We ran r2SCAN ΔSCF on r2SCAN+rVV10 geometries on a surface Al atom (bonded to 3 O, and to O of the adsorbate; 0.5 Å above the adsorbate-free surface's top heavy atom) beside intact adsorbed HCHO on bare α-Al2O3(0001) (coverage 0.73 per nm²) and found that its Al 2p3/2 binding energy shift relative to the substrate peak is -0.19 eV, its initial-state part of BE(Al 2p3/2) − BE(substrate Al 2p3/2) is -0.69 eV and its final-state (screening) contribution to the Al 2p3/2 binding energy shift from the substrate line is 0.50 eV.